With PBEsol+DMFT, we obtain for Ti$_2$GaN MAX phase a largest lasting moment of a d shell in the paramagnet of 0.086 μB and a largest instantaneous moment of a d shell of 1.549 μB.
Calculations on aluminum replacing gold (AlAu) in TiAu$_2$ (I4/mmm, tetragonal) (1 of 18 replaced) with PBEsol+DMFT yield a largest lasting moment of a d shell in the paramagnet of 0.534 μB and a largest instantaneous moment of a d shell of 1.711 μB.